Calculated properties

Cs2MnF5 [No. 123] by r2SCAN+U → electric field gradient V_zz at Cs 11.4 ×10²¹ V/m², EFG asymmetry parameter η at the Cs site 0.31, Cs quadrupolar coupling constant C_Q (absolute value) 0.946 MHz, highest-frequency Cs NQR line 0.201 MHz, electric field gradient V_zz at Mn -5.49 ×10²¹ V/m², EFG asymmetry parameter η at the Mn site 0.00
Ba3Pd2Ga9 [No. 71] by r²SCAN → cell volume per atom 22.9 Å3/atom
La2Ni4InSn3 [No. 115] by r²SCAN → electric field gradient V_zz at La 4.27 ×10²¹ V/m², EFG asymmetry parameter η at the La site 0.33, La quadrupolar coupling constant C_Q (absolute value) 21.3 MHz, highest-frequency La NQR line 4.51 MHz, electric field gradient V_zz at In -6.33 ×10²¹ V/m², EFG asymmetry parameter η at the In site 0.00
Li2TbSbSe4 [No. 10] by r²SCAN → cell volume per atom 23.3 Å3/atom